Relaxed structures from a DFT study of these cases:
- bis(cyclopentadienyl)ruthenium adsorbed on 4H-SiC(0001), with one OH on each top Si atom
- the reaction O-H* + RuCp2 → O-Ru(C5H5)* + CpH (RuCp2 = bis(cyclopentadienyl)ruthenium) on 4H-SiC(0001), with one OH on each top Si atom

They can include metastable forms and reference structures, such as a clean host or a free molecule. Learned potentials proposed many of the starting structures, and made any amorphous part.

A slab (C58H34O12RuSi48), relaxed in r2SCAN+rVV10 with the first 36 atoms held:
153
Lattice="10.6518 0 0 -5.3259 9.2248 0 0 0 32.5" pbc="T T F"
H 0 0 6
H 5.326 0 6
H 2.663 1.538 6
H 7.989 1.538 6
H 0 3.075 6
H 5.326 3.075 6
H -2.663 4.613 6
H 2.663 4.613 6
H 0 6.15 6
H 5.326 6.15 6
H -2.663 7.688 6
H 2.663 7.688 6
C 0 0 7.098
C 5.326 0 7.098
C 2.663 1.537 7.098
C 7.989 1.537 7.098
C 0 3.075 7.098
C 5.326 3.075 7.098
C -2.663 4.612 7.098
C 2.663 4.612 7.098
C 0 6.15 7.098
C 5.326 6.15 7.098
C -2.663 7.687 7.098
C 2.663 7.687 7.098
Si 3.551 0 7.729
Si 8.876 0 7.729
Si 0.888 1.537 7.729
Si 6.214 1.537 7.729
Si -1.775 3.075 7.729
Si 3.551 3.075 7.729
Si 0.888 4.612 7.729
Si 6.214 4.612 7.729
Si -1.775 6.15 7.729
Si 3.551 6.15 7.729
Si -4.438 7.687 7.729
Si 0.888 7.687 7.729
C 3.551 0.001 9.617
C 8.876 0.001 9.617
C 0.888 1.536 9.616
C 6.214 1.536 9.617
C -1.775 3.076 9.617
C 3.551 3.076 9.617
C 0.888 4.611 9.616
C 6.214 4.611 9.617
C -1.775 6.151 9.617
C 3.551 6.151 9.617
C -4.438 7.686 9.617
C 0.888 7.686 9.617
Si 2.663 1.539 10.245
Si 7.989 1.539 10.247
Si 0.001 3.073 10.246
Si 5.327 3.073 10.247
Si -2.663 4.614 10.247
Si 2.663 4.614 10.246
Si 0.001 6.148 10.246
Si 5.327 6.148 10.246
Si -2.663 7.688 10.246
Si 2.663 7.689 10.246
Si -5.326 9.223 10.245
Si 0 9.223 10.246
C 2.664 1.542 12.128
C 7.989 1.542 12.13
C 0.001 3.07 12.128
C 5.327 3.07 12.131
C -2.663 4.616 12.132
C 2.663 4.617 12.129
C 0.001 6.145 12.129
C 5.327 6.145 12.13
C -2.662 7.691 12.129
C 2.663 7.691 12.129
C 0.001 9.22 12.129
C 5.326 9.22 12.128
Si 1.775 0.007 12.761
Si 7.102 0.006 12.764
Si 4.439 1.53 12.763
Si 9.765 1.531 12.762
Si 1.776 3.081 12.763
Si 7.102 3.082 12.769
Si -0.886 4.605 12.765
Si 4.438 4.606 12.764
Si -3.55 6.156 12.766
Si 1.775 6.156 12.765
Si -0.886 7.68 12.764
Si 4.439 7.681 12.764
C 1.78 0.018 14.651
C 7.107 0.016 14.656
C 4.443 1.519 14.653
C 9.77 1.52 14.652
C 1.781 3.092 14.654
C 7.107 3.092 14.665
C -0.881 4.594 14.655
C 4.443 4.595 14.654
C -3.545 6.168 14.659
C 1.78 6.166 14.657
C -0.88 7.669 14.655
C 4.444 7.67 14.656
Si 2.675 1.557 15.261
Si 8.004 1.554 15.265
Si 0.012 3.053 15.263
Si 5.335 3.055 15.266
Si -2.649 4.635 15.271
Si 2.675 4.632 15.265
Si 0.012 6.129 15.268
Si 5.336 6.13 15.266
Si -2.65 7.71 15.26
Si 2.675 7.706 15.267
Si -5.313 9.205 15.262
Si 0.013 9.205 15.263
O 2.78 1.628 16.911
O 8.142 1.607 16.911
O 0.108 2.96 16.913
O 5.415 2.975 16.914
O -2.513 4.718 16.914
O 2.775 4.703 16.914
O 0.11 6.048 16.918
O 5.427 6.05 16.914
O -2.542 7.801 16.906
O 2.777 7.775 16.915
O -5.202 9.133 16.911
O 0.122 9.135 16.912
H 1.983 1.992 17.327
H -0.665 2.517 17.299
H 4.611 2.6 17.31
H 1.982 5.082 17.325
H -0.684 5.66 17.321
H 4.636 5.66 17.319
H 1.979 8.137 17.329
H -3.311 8.222 17.322
H -0.687 8.797 17.327
H 4.651 8.784 17.334
H 7.348 1.907 17.376
H 7.382 5.099 17.385
H 6.676 3.391 18.87
H 6.369 6.989 18.932
H -1.292 3.679 19.059
H -1.611 7.266 19.217
C 7.255 3.418 19.781
C -1.978 3.568 19.884
C -3.74 7.025 19.865
C -2.325 7.166 20.019
Ru -2.946 5.255 20.86
C 6.725 3.325 21.105
C 6.336 6.922 21.168
C -1.634 3.566 21.27
H 5.685 3.201 21.364
H 5.286 6.81 21.39
C -2.029 7.151 21.416
H -0.638 3.657 21.676
H -1.049 7.243 21.858
C 7.814 3.417 22.025
C -3.26 7 22.127
H 7.741 3.377 23.101
H -3.372 6.956 23.199

A slab (C58H34O12RuSi48), relaxed in r2SCAN+rVV10 with the first 36 atoms held:
153
Lattice="10.6518 0 0 -5.3259 9.2248 0 0 0 32.5" pbc="T T F"
H 0 0 6
H 5.326 0 6
H 2.663 1.538 6
H 7.989 1.538 6
H 0 3.075 6
H 5.326 3.075 6
H -2.663 4.613 6
H 2.663 4.613 6
H 0 6.15 6
H 5.326 6.15 6
H -2.663 7.688 6
H 2.663 7.688 6
C 0 0 7.098
C 5.326 0 7.098
C 2.663 1.537 7.098
C 7.989 1.537 7.098
C 0 3.075 7.098
C 5.326 3.075 7.098
C -2.663 4.612 7.098
C 2.663 4.612 7.098
C 0 6.15 7.098
C 5.326 6.15 7.098
C -2.663 7.687 7.098
C 2.663 7.687 7.098
Si 3.551 0 7.729
Si 8.876 0 7.729
Si 0.888 1.537 7.729
Si 6.214 1.537 7.729
Si -1.775 3.075 7.729
Si 3.551 3.075 7.729
Si 0.888 4.612 7.729
Si 6.214 4.612 7.729
Si -1.775 6.15 7.729
Si 3.551 6.15 7.729
Si -4.438 7.687 7.729
Si 0.888 7.687 7.729
C 0.888 1.539 9.616
C 6.214 1.538 9.617
C -1.775 3.074 9.617
C 3.551 3.074 9.617
C 0.888 4.614 9.617
C 6.214 4.614 9.617
C -1.775 6.149 9.617
C 3.551 6.149 9.617
C -4.438 7.688 9.616
C 0.888 7.688 9.617
C -1.775 9.223 9.617
C 3.551 9.224 9.617
Si 0 0.001 10.245
Si 5.327 0.001 10.247
Si 2.663 1.536 10.245
Si 7.989 1.535 10.247
Si 0 3.077 10.245
Si 5.326 3.077 10.246
Si -2.663 4.611 10.246
Si 2.663 4.611 10.246
Si 0.001 6.151 10.246
Si 5.326 6.152 10.246
Si -2.663 7.685 10.246
Si 2.663 7.686 10.247
C 0.001 0.004 12.128
C 5.327 0.004 12.131
C 2.664 1.533 12.128
C 7.989 1.532 12.13
C 0 3.08 12.128
C 5.327 3.08 12.129
C 2.664 4.608 12.13
C 7.989 4.608 12.129
C 0.001 6.154 12.13
C 5.327 6.155 12.129
C -2.662 7.682 12.129
C 2.663 7.683 12.132
Si -0.887 1.544 12.762
Si 4.439 1.544 12.763
Si 1.775 3.068 12.761
Si 7.102 3.069 12.764
Si -0.887 4.619 12.764
Si 4.44 4.619 12.764
Si 1.776 6.144 12.766
Si 7.101 6.143 12.765
Si -0.888 7.693 12.764
Si 4.439 7.694 12.764
Si -3.55 9.218 12.763
Si 1.776 9.218 12.769
C -0.882 1.555 14.651
C 4.443 1.555 14.653
C 1.78 3.057 14.651
C 7.107 3.058 14.656
C -0.882 4.629 14.656
C 4.446 4.63 14.655
C 1.781 6.132 14.659
C 7.106 6.133 14.656
C -0.883 7.704 14.655
C 4.445 7.705 14.655
C -3.545 9.207 14.654
C 1.781 9.207 14.666
Si 0.012 0.022 15.262
Si 5.335 0.02 15.265
Si 2.675 1.518 15.261
Si 8.004 1.521 15.265
Si 0.012 3.095 15.262
Si 5.339 3.094 15.263
Si -2.651 4.594 15.266
Si 2.676 4.589 15.26
Si 0.011 6.17 15.267
Si 5.338 6.171 15.268
Si -2.651 7.668 15.265
Si 2.677 7.664 15.271
O 0.108 0.116 16.912
O 5.413 0.098 16.914
O 2.781 1.447 16.911
O 8.143 1.468 16.911
O 0.123 3.166 16.911
O 5.449 3.161 16.913
O -2.55 4.524 16.915
O 2.783 4.498 16.905
O 0.102 6.248 16.914
O 5.436 6.254 16.917
O -2.552 7.596 16.914
O 2.814 7.584 16.914
H 4.609 0.474 17.309
H 9.987 0.563 17.297
H 1.984 1.082 17.327
H -0.677 3.518 17.332
H 4.64 3.496 17.33
H 2.012 4.08 17.32
H 7.304 4.16 17.329
H -0.688 6.638 17.321
H 4.644 6.651 17.319
H -3.345 7.216 17.324
H 7.35 1.168 17.378
H 2.059 7.202 17.387
H 1.325 8.901 18.87
H 1.052 5.294 18.968
H 4.015 8.669 19.052
H 3.737 5.083 19.169
C 1.907 8.884 19.78
C 1.624 5.27 19.884
C 3.33 8.768 19.878
C 3.046 5.165 19.994
Ru 2.404 7.059 20.858
C 1.38 8.966 21.106
C 1.086 5.357 21.205
C 3.679 8.778 21.263
C 3.385 5.186 21.381
H 0.338 9.065 21.368
H 0.041 5.442 21.46
H 4.677 8.709 21.665
H 4.381 5.119 21.791
C 2.474 8.9 22.021
C 2.174 5.305 22.13
H 2.404 8.938 23.097
H 2.095 5.344 23.205

A slab (C58H34O12RuSi48), relaxed in r2SCAN+rVV10 with the first 36 atoms held:
153
Lattice="10.6518 0 0 -5.3259 9.2248 0 0 0 32.5" pbc="T T F"
H 0 0 6
H 5.326 0 6
H 2.663 1.538 6
H 7.989 1.538 6
H 0 3.075 6
H 5.326 3.075 6
H -2.663 4.613 6
H 2.663 4.613 6
H 0 6.15 6
H 5.326 6.15 6
H -2.663 7.688 6
H 2.663 7.688 6
C 0 0 7.098
C 5.326 0 7.098
C 2.663 1.537 7.098
C 7.989 1.537 7.098
C 0 3.075 7.098
C 5.326 3.075 7.098
C -2.663 4.612 7.098
C 2.663 4.612 7.098
C 0 6.15 7.098
C 5.326 6.15 7.098
C -2.663 7.687 7.098
C 2.663 7.687 7.098
Si 3.551 0 7.729
Si 8.876 0 7.729
Si 0.888 1.537 7.729
Si 6.214 1.537 7.729
Si -1.775 3.075 7.729
Si 3.551 3.075 7.729
Si 0.888 4.612 7.729
Si 6.214 4.612 7.729
Si -1.775 6.15 7.729
Si 3.551 6.15 7.729
Si -4.438 7.687 7.729
Si 0.888 7.687 7.729
C 3.551 0.001 9.617
C 8.877 0.001 9.617
C 0.888 1.536 9.617
C 6.214 1.536 9.617
C -1.775 3.076 9.617
C 3.551 3.076 9.617
C 0.888 4.611 9.617
C 6.214 4.611 9.617
C -1.775 6.151 9.617
C 3.551 6.151 9.617
C -4.438 7.686 9.617
C 0.888 7.686 9.617
Si 2.663 1.539 10.246
Si 7.989 1.539 10.245
Si 0 3.073 10.246
Si 5.326 3.073 10.246
Si -2.663 4.614 10.245
Si 2.663 4.614 10.246
Si 0 6.148 10.246
Si 5.326 6.148 10.246
Si -2.663 7.689 10.246
Si 2.663 7.689 10.246
Si -5.325 9.223 10.246
Si 0 9.223 10.246
C 2.663 1.542 12.13
C 7.989 1.541 12.128
C 0 3.07 12.129
C 5.326 3.07 12.13
C -2.663 4.617 12.128
C 2.663 4.617 12.13
C 0.001 6.146 12.128
C 5.326 6.145 12.13
C -2.663 7.692 12.13
C 2.663 7.692 12.13
C 0 9.22 12.129
C 5.327 9.219 12.129
Si 1.776 0.006 12.766
Si 7.101 0.007 12.764
Si 4.439 1.531 12.765
Si 9.764 1.53 12.762
Si 1.776 3.081 12.764
Si 7.102 3.081 12.763
Si -0.888 4.606 12.761
Si 4.439 4.605 12.765
Si -3.55 6.156 12.764
Si 1.775 6.156 12.765
Si -0.887 7.681 12.764
Si 4.438 7.68 12.764
C 1.781 0.017 14.659
C 7.106 0.017 14.657
C 4.443 1.52 14.656
C 9.769 1.519 14.652
C 1.78 3.092 14.656
C 7.108 3.092 14.653
C -0.883 4.596 14.651
C 4.444 4.594 14.658
C -3.545 6.167 14.657
C 1.78 6.166 14.658
C -0.882 7.67 14.655
C 4.443 7.669 14.654
Si 2.674 1.559 15.268
Si 8.002 1.557 15.266
Si 0.01 3.055 15.257
Si 5.341 3.053 15.264
Si -2.65 4.631 15.263
Si 2.675 4.631 15.265
Si 0.011 6.129 15.264
Si 5.338 6.13 15.265
Si -2.65 7.707 15.266
Si 2.675 7.707 15.265
Si -5.315 9.204 15.264
Si 0.012 9.204 15.265
O 2.797 1.63 16.913
O 8.113 1.63 16.913
O 0.103 2.983 16.902
O 5.464 2.974 16.91
O -2.536 4.703 16.911
O 2.777 4.708 16.915
O 0.104 6.051 16.915
O 5.442 6.057 16.914
O -2.539 7.781 16.915
O 2.784 7.782 16.914
O -5.222 9.118 16.914
O 0.108 9.119 16.914
H 7.322 1.998 17.337
H -0.706 2.638 17.316
H 4.69 2.578 17.34
H 7.313 5.041 17.338
H 1.973 5.056 17.332
H -0.705 5.692 17.313
H 4.636 5.709 17.327
H -3.337 8.139 17.335
H 1.992 8.157 17.33
H -0.675 8.703 17.308
H 4.629 8.736 17.309
H 2.034 2.004 17.379
H 0.241 1.2 18.94
H 3.754 3.812 19.013
H 3.903 1.115 19.072
H 0.137 3.884 19.242
C 0.238 1.738 19.876
C 3.878 1.768 19.931
C 3.802 3.197 19.899
C 0.18 3.158 20.039
Ru 2.038 2.416 20.906
C 0.286 1.149 21.177
C 3.785 3.666 21.248
C 3.904 1.358 21.298
H 0.331 0.093 21.392
C 0.192 3.443 21.438
H 3.735 4.697 21.56
H 3.961 0.341 21.653
H 0.154 4.425 21.884
C 0.258 2.202 22.142
C 3.846 2.53 22.113
H 0.277 2.082 23.214
H 3.852 2.554 23.191

A slab (C58H34O12RuSi48), relaxed in r2SCAN+rVV10 with the first 36 atoms held:
153
Lattice="10.6518 0 0 -5.3259 9.2248 0 0 0 32.5" pbc="T T F"
H 0 0 6
H 5.326 0 6
H 2.663 1.538 6
H 7.989 1.538 6
H 0 3.075 6
H 5.326 3.075 6
H -2.663 4.613 6
H 2.663 4.613 6
H 0 6.15 6
H 5.326 6.15 6
H -2.663 7.688 6
H 2.663 7.688 6
C 0 0 7.098
C 5.326 0 7.098
C 2.663 1.537 7.098
C 7.989 1.537 7.098
C 0 3.075 7.098
C 5.326 3.075 7.098
C -2.663 4.612 7.098
C 2.663 4.612 7.098
C 0 6.15 7.098
C 5.326 6.15 7.098
C -2.663 7.687 7.098
C 2.663 7.687 7.098
Si 3.551 0 7.729
Si 8.876 0 7.729
Si 0.888 1.537 7.729
Si 6.214 1.537 7.729
Si -1.775 3.075 7.729
Si 3.551 3.075 7.729
Si 0.888 4.612 7.729
Si 6.214 4.612 7.729
Si -1.775 6.15 7.729
Si 3.551 6.15 7.729
Si -4.438 7.687 7.729
Si 0.888 7.687 7.729
C 3.551 0.001 9.617
C 8.877 0.001 9.617
C 0.888 1.536 9.617
C 6.214 1.536 9.617
C -1.775 3.076 9.617
C 3.551 3.076 9.617
C 0.888 4.611 9.617
C 6.214 4.611 9.617
C -1.775 6.151 9.617
C 3.551 6.151 9.617
C -4.438 7.686 9.617
C 0.888 7.686 9.617
Si 2.663 1.539 10.245
Si 7.989 1.539 10.246
Si 0 3.073 10.246
Si 5.326 3.074 10.246
Si -2.662 4.614 10.247
Si 2.664 4.614 10.246
Si 0.001 6.148 10.246
Si 5.326 6.148 10.247
Si -2.662 7.689 10.246
Si 2.664 7.688 10.246
Si 0 9.223 10.246
Si 5.326 9.223 10.246
C 2.664 1.542 12.128
C 7.989 1.542 12.129
C 0.001 3.07 12.13
C 5.327 3.071 12.129
C -2.662 4.617 12.13
C 2.664 4.617 12.13
C 0.001 6.145 12.129
C 5.327 6.145 12.13
C -2.662 7.692 12.13
C 2.664 7.691 12.13
C 0 9.22 12.128
C 5.326 9.22 12.129
Si 1.775 0.007 12.762
Si 7.102 0.005 12.763
Si 4.439 1.532 12.762
Si 9.764 1.531 12.764
Si 1.777 3.081 12.764
Si 7.102 3.081 12.764
Si -0.886 4.606 12.765
Si 4.439 4.606 12.765
Si -3.55 6.156 12.765
Si 1.776 6.156 12.765
Si -0.886 7.68 12.764
Si 4.439 7.681 12.766
C 1.78 0.019 14.652
C 7.107 0.014 14.654
C 4.444 1.522 14.653
C 9.769 1.52 14.656
C 1.783 3.092 14.655
C 7.107 3.091 14.656
C -0.88 4.595 14.657
C 4.445 4.596 14.657
C -3.544 6.167 14.658
C 1.78 6.166 14.657
C -0.881 7.67 14.656
C 4.444 7.67 14.658
Si 2.677 1.557 15.263
Si 8 1.554 15.262
Si 0.014 3.054 15.263
Si 5.339 3.056 15.265
Si -2.649 4.631 15.264
Si 2.676 4.632 15.266
Si 0.012 6.13 15.271
Si 5.34 6.13 15.269
Si -2.65 7.71 15.259
Si 2.675 7.706 15.266
Si -5.313 9.205 15.265
Si 0.013 9.207 15.26
O 2.79 1.627 16.912
O 8.093 1.616 16.911
O 0.13 2.97 16.91
O 5.443 2.98 16.914
O -2.526 4.702 16.909
O 2.777 4.713 16.915
O 0.126 6.058 16.92
O 5.44 6.054 16.919
O -2.544 7.802 16.905
O 2.777 7.777 16.915
O -5.2 9.135 16.913
O 0.114 9.147 16.911
H 7.267 1.924 17.318
H 1.99 1.978 17.334
H -0.65 2.588 17.341
H 4.64 2.623 17.326
H 1.99 5.115 17.316
H 4.64 5.686 17.327
H 1.978 8.137 17.33
H -3.325 8.201 17.32
H 4.658 8.777 17.339
H -0.715 8.854 17.32
H 7.335 5.037 17.357
H -0.666 5.706 17.36
H 8.403 3.249 18.959
H 0.283 4.143 19.147
H -3.636 6.628 19.063
H -1.085 7.517 19.053
C -1.712 3.433 19.877
C -3.025 6.824 19.932
C -1.679 7.306 19.928
C -0.372 3.923 19.976
Ru -1.729 5.357 20.9
C 8.436 3.256 21.201
C -3.431 6.664 21.292
C -1.256 7.445 21.285
C -0.051 4.048 21.362
H 7.451 2.898 21.462
H 6.254 6.321 21.626
H -0.288 7.79 21.615
H 0.89 4.388 21.765
C -1.19 3.636 22.119
C -2.339 7.048 22.128
H -1.26 3.612 23.196
H -2.333 7.044 23.207

A slab (C58H34O12RuSi48), relaxed in r2SCAN+rVV10 with the first 36 atoms held:
153
Lattice="10.6518 0 0 -5.3259 9.2248 0 0 0 32.5" pbc="T T F"
H 0 0 6
H 5.326 0 6
H 2.663 1.538 6
H 7.989 1.538 6
H 0 3.075 6
H 5.326 3.075 6
H -2.663 4.613 6
H 2.663 4.613 6
H 0 6.15 6
H 5.326 6.15 6
H -2.663 7.688 6
H 2.663 7.688 6
C 0 0 7.098
C 5.326 0 7.098
C 2.663 1.537 7.098
C 7.989 1.537 7.098
C 0 3.075 7.098
C 5.326 3.075 7.098
C -2.663 4.612 7.098
C 2.663 4.612 7.098
C 0 6.15 7.098
C 5.326 6.15 7.098
C -2.663 7.687 7.098
C 2.663 7.687 7.098
Si 3.551 0 7.729
Si 8.876 0 7.729
Si 0.888 1.537 7.729
Si 6.214 1.537 7.729
Si -1.775 3.075 7.729
Si 3.551 3.075 7.729
Si 0.888 4.612 7.729
Si 6.214 4.612 7.729
Si -1.775 6.15 7.729
Si 3.551 6.15 7.729
Si -4.438 7.687 7.729
Si 0.888 7.687 7.729
C 3.551 0.001 9.617
C 8.877 0.001 9.617
C 0.888 1.536 9.617
C 6.214 1.536 9.617
C -1.775 3.076 9.617
C 3.551 3.076 9.617
C 0.888 4.611 9.617
C 6.214 4.611 9.617
C -1.775 6.151 9.617
C 3.551 6.151 9.617
C -4.438 7.686 9.617
C 0.888 7.686 9.617
Si 2.663 1.539 10.245
Si 7.989 1.539 10.246
Si 0.001 3.073 10.246
Si 5.327 3.074 10.246
Si -2.662 4.614 10.247
Si 2.664 4.614 10.246
Si 0.001 6.148 10.246
Si 5.327 6.148 10.246
Si -2.662 7.689 10.246
Si 2.664 7.689 10.246
Si -5.326 9.223 10.246
Si 0 9.223 10.246
C 2.664 1.542 12.128
C 7.989 1.542 12.129
C 0.001 3.07 12.13
C 5.327 3.071 12.129
C -2.662 4.617 12.13
C 2.664 4.617 12.13
C 0.001 6.145 12.129
C 5.327 6.145 12.13
C -2.662 7.692 12.13
C 2.664 7.691 12.129
C 0 9.22 12.129
C 5.326 9.22 12.129
Si 1.776 0.007 12.762
Si 7.102 0.005 12.763
Si 4.439 1.532 12.762
Si 9.764 1.531 12.764
Si 1.777 3.081 12.764
Si 7.102 3.081 12.764
Si -0.886 4.606 12.765
Si 4.439 4.606 12.765
Si -3.55 6.156 12.765
Si 1.776 6.156 12.765
Si -0.886 7.68 12.765
Si 4.439 7.681 12.765
C 1.78 0.019 14.652
C 7.107 0.015 14.654
C 4.445 1.522 14.653
C 9.769 1.52 14.656
C 1.783 3.092 14.656
C 7.107 3.091 14.655
C -0.88 4.595 14.657
C 4.445 4.596 14.657
C -3.544 6.167 14.657
C 1.78 6.166 14.657
C -0.881 7.67 14.657
C 4.445 7.67 14.657
Si 2.677 1.557 15.263
Si 8 1.555 15.263
Si 0.014 3.053 15.264
Si 5.339 3.056 15.265
Si -2.649 4.632 15.264
Si 2.676 4.632 15.266
Si 0.012 6.129 15.272
Si 5.34 6.131 15.268
Si -2.651 7.71 15.26
Si 2.676 7.706 15.265
Si -5.313 9.205 15.265
Si 0.013 9.207 15.261
O 2.79 1.625 16.912
O 8.094 1.619 16.912
O 0.13 2.97 16.91
O 5.444 2.981 16.914
O -2.532 4.704 16.908
O 2.776 4.714 16.915
O 0.13 6.055 16.92
O 5.439 6.055 16.918
O -2.548 7.8 16.905
O 2.781 7.777 16.914
O -5.202 9.134 16.913
O 0.115 9.15 16.911
H 7.271 1.935 17.318
H 1.992 1.98 17.335
H -0.646 2.581 17.342
H 4.642 2.623 17.327
H 7.328 5.049 17.347
H 1.99 5.122 17.313
H 4.638 5.686 17.323
H 1.983 8.135 17.334
H -3.331 8.198 17.319
H 4.655 8.772 17.335
H -0.715 8.863 17.323
H -0.655 5.696 17.366
H 8.497 3.283 18.95
H -1.038 7.504 19.001
H -3.588 6.639 19.139
H 0.388 4.141 19.155
C -1.619 3.452 19.87
C -1.588 7.306 19.906
C -0.273 3.925 19.98
C -2.938 6.839 19.978
Ru -1.616 5.37 20.904
C 8.52 3.272 21.191
C -1.101 7.458 21.24
H 7.532 2.919 21.444
C 0.042 4.036 21.369
C -3.281 6.701 21.358
H -0.117 7.802 21.519
H 6.419 6.37 21.744
H 0.985 4.362 21.781
C -1.106 3.633 22.117
C -2.148 7.084 22.137
H -1.183 3.602 23.192
H -2.093 7.094 23.214

A slab (C58H34O12RuSi48), relaxed in r2SCAN+rVV10 with the first 36 atoms held:
153
Lattice="10.6518 0 0 -5.3259 9.2248 0 0 0 32.5" pbc="T T F"
H 0 0 6
H 5.326 0 6
H 2.663 1.538 6
H 7.989 1.538 6
H 0 3.075 6
H 5.326 3.075 6
H -2.663 4.613 6
H 2.663 4.613 6
H 0 6.15 6
H 5.326 6.15 6
H -2.663 7.688 6
H 2.663 7.688 6
C 0 0 7.098
C 5.326 0 7.098
C 2.663 1.537 7.098
C 7.989 1.537 7.098
C 0 3.075 7.098
C 5.326 3.075 7.098
C -2.663 4.612 7.098
C 2.663 4.612 7.098
C 0 6.15 7.098
C 5.326 6.15 7.098
C -2.663 7.687 7.098
C 2.663 7.687 7.098
Si 3.551 0 7.729
Si 8.876 0 7.729
Si 0.888 1.537 7.729
Si 6.214 1.537 7.729
Si -1.775 3.075 7.729
Si 3.551 3.075 7.729
Si 0.888 4.612 7.729
Si 6.214 4.612 7.729
Si -1.775 6.15 7.729
Si 3.551 6.15 7.729
Si -4.438 7.687 7.729
Si 0.888 7.687 7.729
C 3.551 0.001 9.617
C 8.877 0.001 9.616
C 0.888 1.537 9.617
C 6.214 1.536 9.617
C -1.775 3.076 9.617
C 3.551 3.076 9.617
C 0.888 4.611 9.617
C 6.214 4.611 9.617
C -1.775 6.151 9.617
C 3.551 6.151 9.617
C -4.438 7.686 9.617
C 0.888 7.686 9.617
Si 2.663 1.539 10.246
Si 7.989 1.539 10.246
Si 0 3.074 10.246
Si 5.326 3.073 10.246
Si -2.663 4.614 10.247
Si 2.663 4.614 10.246
Si 0 6.148 10.246
Si 5.327 6.148 10.246
Si -2.663 7.689 10.247
Si 2.663 7.689 10.245
Si -5.325 9.223 10.245
Si 0 9.223 10.246
C 2.663 1.542 12.129
C 7.989 1.542 12.128
C 0 3.071 12.129
C 5.326 3.07 12.129
C -2.662 4.617 12.13
C 2.663 4.617 12.129
C 0 6.146 12.13
C 5.326 6.145 12.13
C -2.663 7.691 12.131
C 2.663 7.692 12.128
C 0 9.22 12.13
C 5.327 9.22 12.127
Si 1.776 0.007 12.764
Si 7.101 0.006 12.764
Si 4.438 1.531 12.764
Si 9.765 1.531 12.762
Si 1.776 3.082 12.765
Si 7.102 3.081 12.763
Si -0.887 4.606 12.765
Si 4.438 4.606 12.764
Si -3.551 6.155 12.767
Si 1.776 6.156 12.763
Si -0.888 7.681 12.767
Si 4.438 7.682 12.762
C 1.781 0.018 14.655
C 7.106 0.017 14.656
C 4.444 1.52 14.655
C 9.77 1.52 14.652
C 1.781 3.093 14.658
C 7.107 3.091 14.653
C -0.882 4.596 14.657
C 4.444 4.595 14.656
C -3.546 6.165 14.661
C 1.783 6.167 14.653
C -0.883 7.67 14.661
C 4.444 7.672 14.651
Si 2.676 1.558 15.266
Si 8.002 1.557 15.262
Si 0.011 3.054 15.264
Si 5.339 3.054 15.26
Si -2.651 4.63 15.268
Si 2.676 4.633 15.266
Si 0.015 6.129 15.265
Si 5.336 6.133 15.265
Si -2.653 7.707 15.266
Si 2.676 7.707 15.262
Si -5.314 9.205 15.262
Si 0.012 9.206 15.269
O 2.785 1.633 16.914
O 8.111 1.634 16.912
O 0.101 2.961 16.914
O 5.457 2.974 16.907
O -2.519 4.682 16.911
O 2.779 4.712 16.915
O 0.143 6.056 16.911
O 5.411 6.072 16.914
O -2.562 7.792 16.916
O 2.787 7.78 16.911
O -5.213 9.132 16.911
O 0.121 9.135 16.917
H 1.991 2 17.333
H 7.33 2.043 17.316
H -0.689 2.544 17.296
H 4.666 2.61 17.335
H 1.981 5.079 17.328
H 4.574 5.777 17.307
H 1.985 8.13 17.331
H -3.366 8.165 17.313
H -0.678 8.785 17.34
H 4.645 8.754 17.321
H 7.343 4.953 17.402
H -0.639 5.696 17.355
H 5.412 4.446 18.926
H -2.15 6.491 18.892
H -0.866 4.111 19.024
H 6.673 2.135 19.503
C -1.839 5.98 19.792
C 5.684 4.107 19.913
C -1.158 4.724 19.863
C 6.357 2.884 20.214
Ru 7.58 4.561 20.896
C 5.428 4.785 21.144
C -2.024 6.456 21.126
C -0.923 4.427 21.24
H 4.928 5.735 21.252
H -2.502 7.381 21.407
C 6.518 2.805 21.631
H -0.424 3.55 21.623
C -1.46 5.496 22.021
H 6.986 1.997 22.172
C 5.943 3.98 22.206
H -1.441 5.568 23.097
H 5.901 4.215 23.258
